Computed values

hydrogen-passivated Si(100)-2×1 surface with one hydrogen atom on each dimer atom, etch step (*Si)2(*SiH)SnF + HF(g) → (*Si)(*SiH)SnF2 + *SiH (HF breaking the Sn-Si back bond; Sn in place of the reacting Si atom), 1.18 nm² surface cell
functional: r²SCAN+rVV10
Sn-F distance at the transition state (a bond that the reaction forms): 2.15 Å
Si-H distance at the transition state (a bond that the reaction forms): 1.79 Å
fluorine–hydrogen separation in the transition state for the bond that breaks: 1.20 Å
tin–silicon separation in the transition state for the bond that breaks: 3.00 Å
ν_imag(TS) (lower bound): 908 cm^-1